{"compound": "CH2C(CH)CH2O adsorbed on Ru(10-15)", "method": "RPBE//rev-vdW-DF2", "remark": "the same calculation in rev-vdW-DF2 missed its lab check", "formation energy (against CH4(g), H2O(g) and H2(g)) [eV]": 4.94}